Computed values

We ran rev-vdW-DF2 on Ga₅PAs₃Sb [Imm2] and found that its calculated electronic band gap is 0.17 eV.
We ran rSCAN on Mg4S2SeTe [P4/mmm] and found that its calculated electronic band gap is 1.99 eV.
We ran DFT (PBEsol) on Ni₂RuInC [P4/mmm] and found that its volume is 11.9 Å3/atom.
We ran CHGNet 0.3.0 (machine-learned potential) on Sn₆S₅ [C2/m] (uniaxially strained by -0.8% along [001]) (remark: doubtful: it relaxed to a cell whose proportions differ from the given one's by over 8%) and found that its volume is 26.0 Å3/atom.